First-principles data

silanol-terminated SiO₂(101) in the α-cristobalite structure, αOH = 4.9 OH/nm² (single silanols only), reaction O-V(NEtMe)3* + H2O → O-V(NEtMe)2(OH)* + HNEtMe (co-reactant's ligand exchange; following O-H* + V(NEtMe)4 → O-V(NEtMe)3* + HNEtMe; the grafted V is bonded to one O of the surface), surface cell area 1.63 nm² / HSE06-D3(BJ)//r2SCAN+rVV10 (remark: not checked against measurements) / ΔE_ads before reaction (negative if bound) -0.65 eV / reaction energy ΔE, separated reactants → separated products -0.12 eV / energy of the separated products relative to the separated reactants, at the best site found -0.39 eV / energy of the adsorbed products relative to the separated reactants, before desorption -0.67 eV / product desorption energy 0.54 eV